First-principles data

r2SCAN ΔSCF on r2SCAN+rVV10 geometries predicts that a Br atom (bonded to Hf of the surface; accepting an H bond from O) of reacted HBr (split into Br (on Hf) and H (on O)) on bare monoclinic HfO2(001) (coverage 0.95 per nm²) (remark: its lab check passed, but had no case like this; the surface is metastable, as it has a lower form; other products may be lower) has a Br 3d5/2 BE (vs. E_vac of the adsorbate-free surface, one-point calibration to experiment) of 74.71 eV. PBEsol ΔSCF on r2SCAN+rVV10 geometries predicts that a Br atom (no bond to the surface; accepting 3 H bonds from O) of reacted HBr (split into Br (with no bond to the surface) and H (on O)) on hydroxylated α-Al2O3(0001) (15.3 bridging OH/nm²) (coverage 0.73 × 10¹⁴ cm⁻²) (remark: its lab check passed, but had no case like this; other products may be lower) has a Br 3d5/2 BE (vs. E_vac of the adsorbate-free surface, one-point calibration to experiment) of 72.23 eV. PBEsol ΔSCF on r2SCAN+rVV10 geometries gives a Br atom (bonded to Hf; one of 4 alike) of intact adsorbed HfBr4 on Si(100)-(2×1):H,OH with one of each on every dimer and all OH along the same edge of the row (coverage 0.85 × 10¹⁴ cm⁻²) (remark: its lab check passed, but had no case like this) a Br 3d5/2 BE (vs. E_vac of the adsorbate-free surface, one-point calibration to experiment) of 74.04 eV.